Calculated properties

With DFT (PBEsol), we obtain for Bi2La8AsP3Te2 in C2/m a DOS near EF (about ±0.4 eV) of 0.348 states/eV per atom, an isotropic shear modulus μ (Hill approximation) of 36.62 GPa, a Young's modulus (Voigt–Reuss–Hill average) of 92.90 GPa, a maximum zone-centre phonon frequency ω_max of the modelled cell of 240.1 cm⁻¹, an energy of mixing ΔE_mix (reference states: La4BiAs2Te and La4BiP2Te, both in space group P2/m) of 1.053 meV per atom and a Poisson's ratio (Voigt–Reuss–Hill average) of 0.268. With DFT (PBEsol), we obtain for CuNiF6 in R-3 a magnetization M of 0.1 μB per atom. With optB88-vdW, we obtain for Co2Ta in Fd-3m a DOS near EF (about ±0.4 eV) of 1.405 states/eV per atom, a spin polarization near the Fermi level of -7.42 % and a maximum atom-resolved spin moment of 0.241 μ_B. With DFT (PBEsol), we obtain for In4Se3S2 in C2/m a bulk modulus B of 47 GPa. With hybrid DFT (HSE06), we obtain for CrNaK2H6 in Fm-3m a theoretical width of the largest electronic gap close to EF of 4.504 eV, a theoretical occupied-unoccupied gap of 4.504 eV and a maximum atom-resolved spin moment of 3.020 μ_B. With SevenNet-0 (machine-learned potential), we obtain for Mo4Ni3 in P6/mmm a c44 of 56.69 GPa and a Poisson's ratio (Voigt–Reuss–Hill average) of 0.363. With mBEEF, we obtain for Cu substituting for Ru in Ru2Al3 in I4/mmm (1 in 10) a DOS near EF (about ±0.4 eV) of 0.254 states/eV per atom. Calculations on Ga2HgTe2Se2 in P1 with hybrid DFT (HSE06) yield an enthalpy of formation of -0.5 eV/atom. Calculations on La4PtNi2Pd in Pmm2 with DFT (r2SCAN) yield a mass density of 8.360 g/cc, an average distance from each atom to its closest neighbor of 2.956 Å, a lattice parameter a of 3.945 Å, a cell length b of 4.468 Å, a c-axis lattice parameter of 10.98 Å and a mean separation ⟨d⟩ between palladium and its 9 closest neighbors of 3.024 Å. With DFT (r2SCAN), we obtain for a neutral Na interstitial in NaBiZr2O6 in C2/m (30-atom cell, from the pure elements) a formation energy of -0.1 eV. Calculations on Ga2Ti6As in P-62m with PET-OMAD-S (machine-learned potential) yield an enthalpy of formation of -0.6 eV/atom. Calculations on aluminum at the iridium position in A15 IrCr3 (1/8 substitution) with r2SCAN+rVV10+SOC yield a DOS near EF (about ±0.4 eV) of 1.167 states/eV per atom.